Calculated properties

When Li4BeO3 (space group Cccm) is calculated with G₀W₀@r²SCAN, the minimum direct band gap Eg (G0W0 on r2SCAN) is 8.75 eV and the difference between the direct and fundamental band gaps (G0W0 from r2SCAN) is 0.00 eV.
We ran G₀W₀@r²SCAN on Ba4Sr4Ca4H5F19 (space group P-42m) (start: r²SCAN) and found that its minimum direct band gap Eg (G0W0 on r2SCAN) is 6.45 eV and its difference between the direct and fundamental band gaps (G0W0 from r2SCAN) is 0.00 eV.